Simulation summary

Calculations on the reaction Si-H* + MoCp2H2 → Si-MoH2(C5H5)* + CpH (MoCp2H2 = bis(cyclopentadienyl)dihydridomolybdenum) on Si(100)-(2×1) with two H per dimer, one on each dimer atom (slab cell with a surface area of 1.18 nm²) with r²SCAN+rVV10 yield a length of the Mo-Si bond created by the reaction, measured in the product of 2.35 Å.